formula & symmetry & case & method & remark & result & experiment \\
\hline
(110) Tl$_{5}$BiTe$_{4}$ surface & C2/m & 8.8 Å thin film & DFT-PBEsol & - & E$_{vac}$ − E$_{VBM}$ 4.5 eV & - \\
Ca$_{2}$YZn$_{3}$ & - & (110)-cut slab, ca. 8 Å thick & DFT-PBEsol & - & electron work function 3.3 eV & - \\
TiW6 & R-3 & - & EAM (force field) & - & volume per atom 16 Å³ per atom & - \\
(001) Nb surface & Cccm & 4.8 Å thin film & DFT-HSE06 & - & electron work function 4.5 eV & Nb (bcc, Im-3m): work function = 4.02 eV (single crystal, (001) face) \\
Na3LiWO5 & P-1 & (100) surface, 10.4 Å film & GAM & doubtful: it includes the strain energy of another functional's geometry & surface energy γ 0.8 J/m² & - \\
Mn$_{2}$IrO$_{4}$ & Cmmm & - & SevenNet-0 (machine-learned potential) & - & θ$_{D}$^el 305.1 K & - \\
ScZrNi$_{2}$ & Fm$\bar{3}$m & - & GAM & - & incompressibility 111 GPa & - \\
InGa$_{4}$Al$_{2}$As$_{7}$ & R3m & V$_{\mathrm{As}}$[0] (site 2 of 7), 42-atom cell, chemical potentials of the pure elements & DFT-r2SCAN & - & defect formation energy 4.4 eV & - \\
CsFe2S3 & C2/m & neutral Cs vacancy, 24-atom cell, from the pure elements & PET-OMat-S+D3(BJ) (machine-learned potential) & - & defect formation energy 2.8 eV & - \\
Ru4Co5 & I4/mmm & - & DFT-PBEsol & - & N(E) within ~0.4 eV of E$_{F}$ 1.377 states/eV per atom; spin polarization P close to the Fermi level -2.40 %; highest spin magnetic moment among all atomic sites 0.771 μ_B & - \\
ordered K$_{0.5}$Na$_{0.5}$CdSb & P$\bar{3}$m1 & - & DFT-PBEsol & - & incompressibility 25 GPa & - \\
(010) ordered Ta$_{0.5}$Nb$_{0.5}$W$_{3}$ surface & Imm2 & 9.0 Å thin film & DFT-r2SCAN & - & N(E) within ~0.2 eV of E$_{F}$ 0.602 states/eV per atom & - \\
Pt$_{2}$NiAl$_{3}$ & R3m & Ga$_{\mathrm{Al}}$ (site 1 of 3), 1 out of 12 & MACE-MPA-0 (machine-learned potential) & - & ΔE$_{sub}$ 0.4 eV & - \\
(110) SnGe$_{2}$ surface & Imma & d$_{slab}$ = 11.9 Å, hydrogen termination & DFT-PBEsol & - & calculated energy band gap 0.7 eV & - \\
(10$\bar{1}$0) CaScSe$_{2}$ surface & R$\bar{3}$m & 5.7 Å thin film & SOGGA & - & calculated energy band gap 0.0 eV & - \\
BaW$_{2}$O$_{6}$ & C2/m & Mn$_{\mathrm{W}}$, 1 out of 8 & DFT-PBEsol & - & N(E) within ~0.4 eV of E$_{F}$ 0.178 states/eV per atom; spin polarization P close to the Fermi level 17.54 %; M$_{tot}$ per cell 4.997 μ_B; highest spin magnetic moment among all atomic sites 3.897 μ_B & - \\
ordered Rb$_{0.5}$K$_{2.5}$As & P3m1 & V$_{\mathrm{K}}$[0] (next to 3 As, 3 K and 3 Rb), 24 atoms per supercell & DFT-PBEsol & - & M$_{tot}$ per cell 1 μ_B; highest spin magnetic moment among all atomic sites 0.209 μ_B & - \\
HgZnO2 & R-3m & - & r2SCAN+D4 & - & volume per atom 13 Å³ per atom & - \\
Ni$_{2}$AgSb$_{4}$ & C2/m & - & DFT-PBEsol & - & volume per atom 21 Å³ per atom & - \\
ordered Fe$_{2}$CoSi$_{0.25}$Ge$_{0.75}$ & P$\bar{4}$3m & - & MACE-MPA-0 (machine-learned potential) & - & formation energy -0.2 eV atom⁻¹ & - \\
In$_{3}$Ga$_{3}$P$_{2}$Sb$_{4}$ & Cm & - & HSEsol & - & N(E) within ~0.4 eV of E$_{F}$ 0.052 states/eV per atom & - \\
Hf$_{3}$S$_{3}$Se$_{2}$Te & Cm & atomically thin sheet, number of layers: 2 & r2SCAN+D3(BJ) & doubtful & electron affinity 4.9 eV & - \\
Co$_{2}$AlSi$_{2}$ & P$\bar{3}$m1 & Zn$_{\mathrm{Al}}$, 1 out of 9 & MS-B86bl & - & N(E) within ~0.4 eV of E$_{F}$ 0.361 states/eV per atom & - \\
(11$\bar{2}$0) ScPo surface & P6$_{3}$/mmc & 8.0 Å thin film & sX-LDA & doubtful: the gap is so narrow that the bands may be crossed or inverted & calculated energy band gap 0.0 eV & - \\
BaFeO$_{3}$ & Pm$\bar{3}$m & Y$_{\mathrm{Ba}}$, 1 out of 7 & DFT-HSE06 & - & N(E) within ~0.4 eV of E$_{F}$ 0.084 states/eV per atom; spin polarization P close to the Fermi level 99.95 %; M$_{tot}$ per cell 29 μ_B; highest spin magnetic moment among all atomic sites 3.719 μ_B & - \\
(100) Nb$_{7}$Mo surface & I4/mmm & 4.6 Å thin film & DFT-r2SCAN & - & mean nearest-neighbour distance 2.653 Å; geometric slab thickness excluding atomic radii 2.433 Å; shortest nearest-neighbor distance 2.550 Å & - \\
(010) InAl$_{2}$As$_{3}$ surface & Cc & 6.2 Å thin film & r2SCAN+D4 & - & E$_{vac}$ − E$_{VBM}$ 5.4 eV & - \\
Au4Ag3Al & P4/mmm & (110) surface, 8.4 Å film & DFT-PBEsol & - & N(E) within ~0.2 eV of E$_{F}$ 0.292 states/eV per atom & - \\
CaZn2Ga3 & P6/mmm & Al substituting for Zn, 1 in 12 & DFT-PBEsol & - & ΔE$_{sub}$ 0.2 eV & - \\
Ag3PtF7 & Cm & neutral F vacancy (site 2 of 5), 33-atom cell & DFT-PBEsol & - & calculated widest gap in the density of states around E$_{F}$ 0.741 eV; calculated energy gap between occupied and unoccupied states 0.100 eV & - \\
MgCdGa$_{7}$ & Imm2 & - & DFT-PBEsol & - & volume per atom 18 Å³ per atom & - \\
LaPdPb & P-62m & (10-10) surface, 6.7 Å film & r2SCAN+rVV10 & - & N(E) within ~0.2 eV of E$_{F}$ 0.742 states/eV per atom & - \\